Calculated properties

Formula; Space group; Functional; Bulk modulus B [GPa]
MgB2GeN4; I-42m, no. 121; PBEsol; 248